Simulation summary

Formula & Space group & Theory & Result \\
\hline
monoclinic AuS$_{3}$O$_{9}$F$_{3}$ & P2$_{1}$/c, #14 & r2SCAN+rVV10 & mean Bader charge (Au) 1.38 e; mean Bader charge (S) 4.04 e; mean Bader charge (O) -1.26 e; mean Bader charge (F) -0.71 e \\
TaNb2Se2S4 & P3m1 & r2SCAN+rVV10 & mean Bader charge (Ta) 1.62 e; mean Bader charge (Nb) 1.75 e; mean Bader charge (Se) -0.79 e; mean Bader charge (S) -0.88 e \\
Ba6Zn2In & Immm & r²SCAN & mean Bader charge (Ba) 0.86 e; mean Bader charge (Zn) -1.32 e; mean Bader charge (In) -2.10 e \\
orthorhombic AlLi$_{3}$Rb$_{2}$O$_{4}$ & Ibam, #72 & r²SCAN & mean Bader charge (Rb) 0.82 e; mean Bader charge (Li) 0.87 e; mean Bader charge (Al) 2.52 e; mean Bader charge (O) -1.70 e \\
FeNi6Cu & P-6m2 & r²SCAN & mean Bader charge (Fe) 0.49 e; mean Bader charge (Ni) -0.09 e; mean Bader charge (Cu) 0.06 e \\
AuIn5Te8 & C2 & r2SCAN+rVV10 & mean Bader charge (Au) -0.27 e; mean Bader charge (In) 0.79 e; mean Bader charge (Te) -0.46 e \\
tetragonal AlPd$_{4}$La$_{2}$Si$_{3}$ & P$\bar{4}$m2, #115 & r²SCAN & mean Bader charge (La) 1.59 e; mean Bader charge (Pd) -1.24 e; mean Bader charge (Al) 1.56 e; mean Bader charge (Si) 0.07 e \\
monoclinic Al$_{2}$ZnZr$_{2}$ & C2/m, #12 & r²SCAN & mean Bader charge (Zr) 1.21 e; mean Bader charge (Zn) -1.81 e; mean Bader charge (Al) -0.31 e \\